Computed values

DD-PBE0 on HSE06 geometries run on hafnium dioxide [Pca2_1], In at the Hf position, charge 0, spin 1/2, about C1 symmetry (remark: a lower, rearranged state exists; the electron may be partly the host's own) finished: total spin population on the Hf atoms = -0.04 electrons, total spin population on the In atoms = 0.00 electrons, total spin population on the O atoms = 1.03 electrons